Relaxed structures from a DFT study of interstitial Cu at the threading edge (a-type) dislocation in ZnO (P63mc)

They can include metastable forms and reference structures, such as a clean host or a free molecule. Learned potentials proposed many of the starting structures, and made any amorphous part.

The defect in the dipole's cell (CuO340Zn340, charge +1), relaxed in r2SCAN:
681
Lattice="27.3351 0 0 1.646 28.0585 -0.0001 0 0 10.4225" pbc="T T T"
Zn 19.585 0.199 0.002
Zn 22.959 0.19 0.015
Zn 26.38 0.304 0.005
Zn 2.504 0.496 0
Zn 22.901 16.93 -0.001
Zn 25.87 17.193 0.005
Zn 1.527 17.473 0.009
Zn 4.579 17.662 0.004
Zn 27.175 20.273 0.038
Zn 2.919 20.436 0.022
Zn 6.078 20.534 0.005
Zn 28.23 23.054 0.017
Zn 4.278 23.221 0.009
Zn 22.905 25.482 0.035
Zn 19.481 25.615 0.005
Zn 26.342 25.594 0.033
Zn 2.475 25.81 0.019
Zn 5.9 25.969 0.003
Zn 24.221 19.953 0.138
Zn 24.759 22.773 0.109
O 21.466 19.839 1.819
O 15.049 8.696 1.947
O 12.033 8.923 1.934
O 6.277 9.171 1.939
O 9.199 9.288 1.916
O 19.812 11.34 1.946
O 16.761 11.521 1.943
O 13.76 11.747 1.939
O 4.638 11.909 1.944
O 10.807 12.025 1.929
O 7.695 12.105 1.94
O 21.373 14.144 1.938
O 18.349 14.337 1.935
O 15.356 14.582 1.942
O 12.359 14.805 1.941
O 9.266 14.921 1.947
O 22.903 16.955 1.943
O 19.905 17.118 1.92
O 16.939 17.418 1.943
O 13.919 17.607 1.947
O 15.556 20.403 1.948
O 20.716 22.895 1.893
O 17.469 23.087 1.934
O 19.593 0.17 1.995
O 22.956 0.157 2.006
O 16.175 0.329 1.981
O 26.386 0.288 1.995
O 2.505 0.475 1.989
O 12.741 0.535 1.977
O 5.941 0.655 1.987
O 9.332 0.677 1.983
O 17.921 2.944 1.977
O 21.282 2.882 1.981
O 24.648 2.907 1.985
O 0.732 3.032 1.982
O 14.513 3.103 1.973
O 4.187 3.233 1.983
O 11.072 3.327 1.979
O 7.641 3.462 1.994
O 22.957 5.626 1.97
O 19.636 5.651 1.967
O 26.297 5.678 1.971
O 2.351 5.824 1.971
O 16.303 5.75 1.963
O 12.915 5.932 1.962
O 5.803 6.103 1.98
O 9.443 6.254 1.983
O 21.332 8.445 1.956
O 18.164 8.53 1.952
O 24.515 8.457 1.959
O 27.671 8.575 1.958
O 3.407 8.793 1.951
O 22.907 11.283 1.951
O 25.993 11.374 1.956
O 1.683 11.601 1.953
O 24.429 14.167 1.951
O 27.432 14.411 1.957
O 3.082 14.687 1.956
O 6.136 14.883 1.953
O 25.87 17.21 1.965
O 1.521 17.481 1.973
O 4.573 17.67 1.967
O 10.832 17.727 1.953
O 7.696 17.751 1.96
O 24.26 20.081 2.04
O 18.599 20.253 1.957
O 27.208 20.27 1.995
O 2.932 20.439 1.985
O 6.084 20.534 1.971
O 12.44 20.509 1.956
O 9.268 20.556 1.962
O 28.315 23.069 1.997
O 4.304 23.217 1.986
O 14.208 23.213 1.959
O 7.62 23.291 1.975
O 10.921 23.288 1.967
O 22.911 25.433 2.039
O 19.462 25.622 1.997
O 26.366 25.603 2.023
O 2.484 25.797 2.004
O 16.029 25.83 1.974
O 5.902 25.957 1.988
O 9.279 26.015 1.98
O 12.644 25.972 1.974
O 24.999 22.843 2.086
Zn 19.586 2.066 2.601
Zn 22.968 2.053 2.607
Zn 16.177 2.216 2.595
Zn 26.388 2.177 2.605
Zn 2.505 2.361 2.602
Zn 12.741 2.422 2.593
Zn 5.963 2.548 2.599
Zn 9.329 2.57 2.596
Zn 17.946 4.824 2.592
Zn 21.289 4.761 2.596
Zn 24.637 4.787 2.599
Zn 0.687 4.908 2.597
Zn 14.569 4.979 2.587
Zn 4.127 5.105 2.597
Zn 11.127 5.202 2.594
Zn 7.641 5.362 2.599
Zn 19.722 7.517 2.593
Zn 22.926 7.493 2.596
Zn 26.128 7.54 2.598
Zn 16.553 7.605 2.589
Zn 1.947 7.657 2.596
Zn 13.454 7.743 2.585
Zn 4.992 7.837 2.595
Zn 10.47 7.941 2.585
Zn 21.34 10.299 2.593
Zn 24.479 10.311 2.597
Zn 18.225 10.384 2.588
Zn 27.585 10.426 2.597
Zn 15.176 10.549 2.583
Zn 3.278 10.642 2.589
Zn 12.175 10.768 2.574
Zn 6.228 11.004 2.6
Zn 9.234 11.106 2.589
Zn 22.906 13.124 2.592
Zn 19.795 13.183 2.583
Zn 26.014 13.216 2.597
Zn 1.694 13.45 2.593
Zn 16.763 13.369 2.579
Zn 13.771 13.598 2.577
Zn 4.678 13.748 2.597
Zn 7.715 13.936 2.6
Zn 10.776 13.859 2.589
Zn 21.344 15.97 2.579
Zn 24.473 15.992 2.597
Zn 18.316 16.172 2.577
Zn 27.467 16.253 2.603
Zn 15.351 16.432 2.581
Zn 3.12 16.529 2.607
Zn 12.334 16.648 2.589
Zn 6.164 16.725 2.605
Zn 9.259 16.764 2.599
Zn 22.936 18.763 2.579
Zn 19.902 18.929 2.565
Zn 25.818 19.047 2.607
Zn 1.469 19.323 2.628
Zn 17.003 19.266 2.583
Zn 4.543 19.52 2.612
Zn 13.96 19.458 2.588
Zn 7.685 19.603 2.602
Zn 10.841 19.579 2.595
Zn 18.981 22.083 2.589
Zn 26.752 22.067 2.628
Zn 15.801 22.249 2.582
Zn 2.686 22.285 2.612
Zn 5.984 22.392 2.603
Zn 9.271 22.417 2.595
Zn 12.546 22.367 2.588
Zn 21.128 24.715 2.609
Zn 24.689 24.731 2.645
Zn 17.684 24.942 2.587
Zn 28.149 24.932 2.626
Zn 4.237 25.087 2.61
Zn 14.299 25.08 2.588
Zn 7.608 25.161 2.602
Zn 10.952 25.157 2.595
Zn 22.913 27.364 2.617
Zn 19.486 27.511 2.604
Zn 26.353 27.498 2.617
Zn 2.472 27.682 2.611
Zn 16.051 27.711 2.594
Zn 5.912 27.84 2.603
Zn 9.289 27.895 2.6
Zn 12.649 27.853 2.594
Zn 21.677 21.488 2.673
Zn 7.779 8.333 2.755
Cu 23.936 21.901 3.331
O 13.468 7.739 4.546
O 10.498 7.932 4.535
O 15.176 10.543 4.549
O 12.174 10.769 4.54
O 9.222 11.066 4.535
O 19.789 13.182 4.545
O 16.762 13.37 4.547
O 13.763 13.592 4.546
O 10.766 13.843 4.545
O 21.34 15.967 4.535
O 18.34 16.194 4.543
O 22.935 18.727 4.528
O 20.026 19.001 4.523
O 22.416 21.606 4.48
O 19.587 2.075 4.59
O 22.968 2.068 4.595
O 16.182 2.222 4.584
O 26.386 2.197 4.592
O 2.501 2.378 4.591
O 12.745 2.429 4.584
O 5.955 2.547 4.593
O 9.333 2.565 4.59
O 17.95 4.834 4.573
O 21.29 4.773 4.577
O 24.635 4.802 4.579
O 0.683 4.927 4.579
O 14.574 4.989 4.571
O 4.124 5.12 4.583
O 11.122 5.214 4.581
O 7.625 5.321 4.598
O 19.725 7.522 4.56
O 22.926 7.5 4.564
O 26.127 7.547 4.564
O 16.561 7.606 4.554
O 1.948 7.661 4.559
O 4.998 7.837 4.552
O 7.809 8.037 4.601
O 21.34 10.301 4.556
O 24.482 10.312 4.56
O 18.224 10.382 4.551
O 27.593 10.421 4.56
O 3.292 10.637 4.555
O 6.255 10.95 4.55
O 22.91 13.124 4.554
O 26.028 13.208 4.559
O 1.714 13.439 4.56
O 4.698 13.727 4.558
O 7.719 13.914 4.552
O 24.491 15.981 4.554
O 27.491 16.236 4.57
O 15.357 16.429 4.551
O 3.131 16.521 4.572
O 12.332 16.641 4.554
O 6.17 16.715 4.566
O 9.258 16.755 4.56
O 25.869 19.011 4.571
O 1.458 19.327 4.598
O 17.06 19.265 4.553
O 4.538 19.515 4.583
O 13.986 19.454 4.561
O 7.685 19.599 4.573
O 10.849 19.575 4.566
O 19.221 22.051 4.58
O 26.684 22.077 4.649
O 15.879 22.242 4.576
O 2.664 22.288 4.609
O 5.977 22.396 4.59
O 9.277 22.419 4.579
O 12.572 22.366 4.574
O 21.169 24.681 4.612
O 17.717 24.912 4.585
O 28.139 24.933 4.627
O 4.23 25.096 4.602
O 14.317 25.076 4.579
O 7.606 25.169 4.589
O 10.958 25.161 4.582
O 22.919 27.368 4.613
O 19.499 27.502 4.598
O 26.351 27.517 4.612
O 2.466 27.697 4.603
O 16.064 27.708 4.587
O 5.907 27.851 4.594
O 9.29 27.902 4.589
O 12.657 27.856 4.585
O 24.698 24.729 4.657
Zn 9.379 6.317 5.134
Zn 19.588 0.202 5.216
Zn 22.955 0.196 5.223
Zn 16.175 0.348 5.206
Zn 26.397 0.33 5.224
Zn 2.511 0.504 5.213
Zn 12.743 0.551 5.199
Zn 5.946 0.666 5.206
Zn 9.337 0.684 5.201
Zn 21.278 2.908 5.207
Zn 24.649 2.935 5.206
Zn 17.915 2.967 5.199
Zn 0.738 3.062 5.204
Zn 14.509 3.123 5.192
Zn 4.193 3.255 5.198
Zn 7.645 3.445 5.196
Zn 11.067 3.35 5.189
Zn 22.956 5.639 5.196
Zn 19.631 5.663 5.191
Zn 26.302 5.69 5.191
Zn 2.365 5.834 5.178
Zn 16.292 5.758 5.179
Zn 12.891 5.94 5.159
Zn 5.834 6.118 5.157
Zn 21.33 8.443 5.195
Zn 18.164 8.526 5.189
Zn 24.515 8.454 5.198
Zn 27.674 8.564 5.197
Zn 15.056 8.686 5.185
Zn 3.409 8.784 5.194
Zn 12.054 8.919 5.18
Zn 6.312 9.123 5.207
Zn 9.213 9.257 5.187
Zn 19.806 11.332 5.193
Zn 22.907 11.273 5.2
Zn 26.002 11.357 5.204
Zn 16.757 11.514 5.187
Zn 1.696 11.583 5.199
Zn 13.759 11.736 5.184
Zn 4.66 11.883 5.195
Zn 10.803 12.007 5.185
Zn 7.702 12.086 5.199
Zn 21.364 14.126 5.196
Zn 24.442 14.138 5.207
Zn 18.342 14.338 5.186
Zn 27.457 14.381 5.207
Zn 15.344 14.569 5.185
Zn 3.105 14.667 5.203
Zn 12.349 14.792 5.191
Zn 6.149 14.87 5.205
Zn 9.267 14.911 5.2
Zn 22.904 16.895 5.189
Zn 19.919 17.147 5.181
Zn 25.905 17.151 5.225
Zn 16.934 17.405 5.191
Zn 1.544 17.466 5.222
Zn 13.915 17.596 5.197
Zn 4.59 17.661 5.218
Zn 7.704 17.745 5.21
Zn 10.832 17.721 5.203
Zn 18.639 20.229 5.187
Zn 2.947 20.437 5.236
Zn 15.58 20.39 5.202
Zn 6.092 20.535 5.221
Zn 12.452 20.505 5.204
Zn 9.275 20.556 5.21
Zn 17.573 23.053 5.223
Zn 4.308 23.23 5.231
Zn 14.245 23.209 5.204
Zn 7.626 23.301 5.214
Zn 10.935 23.293 5.206
Zn 22.914 25.485 5.24
Zn 19.475 25.625 5.21
Zn 2.495 25.827 5.23
Zn 16.044 25.831 5.201
Zn 5.909 25.975 5.216
Zn 9.286 26.027 5.207
Zn 12.653 25.979 5.201
Zn 24.314 19.781 5.34
Zn 21.565 19.898 5.286
Zn 27.22 20.257 5.269
Zn 20.962 22.845 5.29
Zn 28.325 23.084 5.278
Zn 26.397 25.669 5.261
Zn 25.096 22.968 5.382
O 12.033 8.923 7.147
O 9.199 9.288 7.127
O 10.808 12.026 7.141
O 22.905 16.953 7.133
O 19.938 17.173 7.139
O 18.65 20.249 7.142
O 19.592 0.174 7.207
O 22.961 0.163 7.214
O 16.187 0.311 7.196
O 26.376 0.274 7.213
O 2.499 0.466 7.203
O 12.751 0.521 7.191
O 5.94 0.649 7.2
O 9.336 0.67 7.195
O 17.919 2.944 7.188
O 21.282 2.883 7.195
O 24.651 2.908 7.195
O 0.73 3.026 7.195
O 14.516 3.096 7.185
O 4.185 3.229 7.195
O 11.075 3.321 7.191
O 7.642 3.458 7.206
O 22.958 5.626 7.182
O 19.636 5.652 7.179
O 26.298 5.679 7.183
O 2.35 5.822 7.183
O 16.302 5.751 7.175
O 12.918 5.931 7.174
O 5.803 6.101 7.192
O 9.446 6.25 7.195
O 21.332 8.447 7.168
O 18.164 8.533 7.164
O 24.515 8.459 7.171
O 27.671 8.576 7.17
O 15.05 8.699 7.159
O 3.406 8.794 7.164
O 6.275 9.172 7.15
O 19.813 11.345 7.157
O 22.907 11.286 7.163
O 25.992 11.377 7.167
O 16.765 11.53 7.156
O 1.681 11.606 7.167
O 13.761 11.749 7.151
O 4.636 11.912 7.156
O 7.695 12.106 7.152
O 21.374 14.152 7.151
O 24.429 14.172 7.162
O 18.36 14.36 7.151
O 27.426 14.422 7.172
O 15.36 14.588 7.153
O 3.077 14.693 7.168
O 12.361 14.808 7.153
O 6.134 14.887 7.165
O 9.266 14.923 7.159
O 25.851 17.237 7.184
O 16.952 17.428 7.157
O 1.506 17.493 7.185
O 13.927 17.611 7.16
O 4.566 17.675 7.18
O 10.834 17.729 7.166
O 7.694 17.753 7.173
O 21.569 20.039 7.2
O 24.224 20.094 7.195
O 27.147 20.282 7.221
O 2.905 20.44 7.198
O 15.592 20.397 7.164
O 6.073 20.533 7.185
O 12.456 20.507 7.169
O 9.27 20.555 7.176
O 21.114 22.781 7.248
O 17.634 23.023 7.196
O 4.27 23.204 7.208
O 14.264 23.193 7.181
O 7.614 23.285 7.191
O 10.937 23.28 7.183
O 22.923 25.471 7.234
O 19.504 25.582 7.201
O 26.333 25.569 7.248
O 2.465 25.779 7.215
O 16.061 25.799 7.188
O 5.896 25.948 7.201
O 9.282 26.009 7.192
O 12.658 25.959 7.187
O 24.734 22.797 7.265
O 28.208 23.033 7.251
Zn 19.584 2.066 7.813
Zn 22.971 2.056 7.818
Zn 16.18 2.203 7.806
Zn 26.385 2.167 7.818
Zn 2.503 2.354 7.814
Zn 12.745 2.412 7.804
Zn 5.962 2.544 7.811
Zn 9.331 2.565 7.808
Zn 17.945 4.824 7.803
Zn 21.289 4.762 7.808
Zn 24.639 4.788 7.81
Zn 0.686 4.905 7.809
Zn 14.57 4.975 7.798
Zn 4.126 5.102 7.809
Zn 11.129 5.199 7.805
Zn 7.641 5.36 7.81
Zn 19.721 7.518 7.804
Zn 22.926 7.494 7.808
Zn 26.128 7.541 7.81
Zn 16.553 7.606 7.8
Zn 1.946 7.656 7.808
Zn 13.455 7.742 7.796
Zn 4.991 7.837 7.807
Zn 10.469 7.939 7.796
Zn 21.34 10.301 7.804
Zn 24.478 10.312 7.809
Zn 18.226 10.387 7.799
Zn 27.584 10.428 7.809
Zn 3.277 10.645 7.801
Zn 15.18 10.553 7.794
Zn 12.177 10.769 7.785
Zn 6.227 11.006 7.811
Zn 9.234 11.107 7.8
Zn 22.906 13.127 7.805
Zn 19.796 13.188 7.796
Zn 26.012 13.218 7.81
Zn 16.773 13.382 7.79
Zn 1.69 13.456 7.805
Zn 13.775 13.601 7.788
Zn 4.675 13.752 7.808
Zn 7.714 13.938 7.811
Zn 10.778 13.861 7.8
Zn 21.346 15.977 7.793
Zn 24.467 15.995 7.815
Zn 18.348 16.205 7.786
Zn 27.452 16.266 7.818
Zn 15.365 16.44 7.792
Zn 3.107 16.538 7.818
Zn 6.159 16.73 7.816
Zn 12.34 16.653 7.8
Zn 9.259 16.767 7.81
Zn 22.912 18.741 7.798
Zn 20.009 19.007 7.778
Zn 1.427 19.339 7.836
Zn 17.062 19.281 7.796
Zn 4.523 19.526 7.823
Zn 13.987 19.464 7.798
Zn 7.681 19.607 7.814
Zn 10.85 19.583 7.805
Zn 22.875 21.647 7.762
Zn 19.292 22.022 7.764
Zn 15.897 22.242 7.782
Zn 2.627 22.283 7.829
Zn 5.967 22.393 7.816
Zn 9.276 22.418 7.806
Zn 12.577 22.366 7.797
Zn 21.182 24.682 7.815
Zn 17.723 24.903 7.801
Zn 28.127 24.915 7.846
Zn 4.227 25.08 7.824
Zn 14.317 25.067 7.8
Zn 7.606 25.157 7.814
Zn 10.958 25.152 7.807
Zn 22.917 27.376 7.831
Zn 19.499 27.48 7.813
Zn 26.34 27.475 7.837
Zn 2.466 27.667 7.825
Zn 16.062 27.687 7.804
Zn 5.91 27.833 7.816
Zn 12.655 27.844 7.805
Zn 9.29 27.89 7.812
Zn 25.773 19.065 7.87
Zn 26.541 22.059 7.857
Zn 24.639 24.679 7.878
Zn 7.778 8.337 7.968
O 10.497 7.932 9.746
O 9.22 11.066 9.745
O 21.352 15.978 9.747
O 22.952 18.739 9.734
O 20.026 19.014 9.736
O 19.588 2.073 9.802
O 22.971 2.061 9.807
O 16.183 2.22 9.794
O 26.381 2.18 9.805
O 2.498 2.372 9.802
O 12.745 2.428 9.794
O 5.953 2.545 9.804
O 9.332 2.564 9.8
O 17.95 4.833 9.785
O 21.291 4.771 9.788
O 24.636 4.799 9.79
O 0.681 4.921 9.79
O 14.575 4.988 9.782
O 4.122 5.118 9.794
O 11.122 5.214 9.792
O 7.625 5.321 9.808
O 19.726 7.521 9.771
O 22.927 7.5 9.775
O 26.126 7.547 9.775
O 16.562 7.606 9.765
O 1.946 7.66 9.77
O 13.468 7.739 9.757
O 4.996 7.838 9.763
O 7.807 8.038 9.813
O 21.341 10.302 9.767
O 24.482 10.313 9.772
O 18.226 10.383 9.762
O 27.591 10.424 9.772
O 15.177 10.544 9.759
O 3.288 10.64 9.766
O 12.174 10.769 9.751
O 6.253 10.95 9.761
O 22.909 13.127 9.765
O 19.793 13.186 9.757
O 26.023 13.215 9.771
O 1.704 13.448 9.772
O 16.765 13.373 9.756
O 13.764 13.593 9.757
O 4.693 13.729 9.768
O 10.765 13.843 9.756
O 7.717 13.915 9.763
O 24.474 15.992 9.768
O 18.35 16.201 9.75
O 27.46 16.259 9.782
O 15.36 16.43 9.762
O 3.115 16.527 9.783
O 12.332 16.641 9.765
O 6.163 16.717 9.777
O 9.255 16.756 9.771
O 25.777 19.063 9.819
O 1.42 19.334 9.806
O 17.069 19.27 9.771
O 4.518 19.519 9.794
O 13.987 19.454 9.772
O 7.677 19.601 9.784
O 10.847 19.576 9.776
O 19.256 22.029 9.771
O 15.884 22.241 9.775
O 2.619 22.285 9.82
O 5.961 22.396 9.8
O 9.271 22.42 9.788
O 12.572 22.367 9.781
O 21.175 24.688 9.824
O 17.723 24.917 9.795
O 28.116 24.922 9.837
O 4.218 25.092 9.813
O 14.318 25.078 9.789
O 7.602 25.168 9.8
O 10.956 25.161 9.792
O 22.92 27.364 9.832
O 19.5 27.494 9.807
O 26.335 27.471 9.829
O 2.459 27.683 9.814
O 16.064 27.705 9.794
O 5.903 27.846 9.805
O 9.288 27.9 9.8
O 12.656 27.855 9.794
O 22.799 21.692 9.853
O 26.532 22.07 9.862
O 24.638 24.631 9.889
Zn 9.379 6.316 10.345
Zn 21.587 20.007 10.292
Zn 21.039 22.8 10.332
Zn 16.177 0.343 10.412
Zn 12.744 0.549 10.408
Zn 5.942 0.663 10.416
Zn 9.336 0.683 10.411
Zn 21.28 2.905 10.417
Zn 24.651 2.932 10.419
Zn 17.915 2.966 10.41
Zn 0.732 3.053 10.413
Zn 14.509 3.121 10.401
Zn 4.19 3.252 10.408
Zn 11.067 3.349 10.399
Zn 7.644 3.444 10.406
Zn 22.957 5.638 10.406
Zn 19.632 5.662 10.402
Zn 26.302 5.69 10.403
Zn 2.363 5.832 10.389
Zn 16.292 5.758 10.39
Zn 12.892 5.94 10.369
Zn 5.833 6.118 10.367
Zn 21.331 8.444 10.405
Zn 18.165 8.527 10.4
Zn 24.515 8.455 10.409
Zn 27.673 8.567 10.408
Zn 15.057 8.687 10.395
Zn 3.407 8.785 10.404
Zn 12.054 8.919 10.39
Zn 6.31 9.124 10.419
Zn 9.212 9.257 10.399
Zn 19.807 11.335 10.404
Zn 22.907 11.275 10.412
Zn 26.001 11.363 10.414
Zn 16.758 11.516 10.396
Zn 1.692 11.59 10.408
Zn 13.76 11.736 10.394
Zn 4.658 11.885 10.406
Zn 10.802 12.008 10.396
Zn 7.7 12.087 10.41
Zn 21.366 14.136 10.405
Zn 24.437 14.149 10.418
Zn 18.345 14.345 10.391
Zn 27.447 14.399 10.414
Zn 15.346 14.569 10.395
Zn 3.1 14.671 10.414
Zn 12.349 14.792 10.401
Zn 6.145 14.872 10.415
Zn 9.265 14.911 10.41
Zn 19.931 17.163 10.383
Zn 16.94 17.406 10.396
Zn 13.916 17.597 10.405
Zn 7.699 17.746 10.419
Zn 10.83 17.722 10.412
Zn 18.648 20.235 10.411
Zn 15.583 20.395 10.405
Zn 12.451 20.506 10.412
Zn 9.27 20.557 10.418
Zn 17.6 23.041 10.373
Zn 14.252 23.206 10.402
Zn 7.616 23.297 10.421
Zn 10.934 23.291 10.412
Zn 16.048 25.828 10.411
Zn 9.283 26.025 10.417
Zn 12.653 25.978 10.411
